First-principles data

r2SCAN predicts that Na2LaSbTe2S2 (P2/m) (remark: doubtful: the cell and its end members may not have kept one structure) has an alloy formation enthalpy from the P2/m parent compounds Na2LaSbTe4 and Na2LaSbS4 of 23.92 meV atom⁻¹.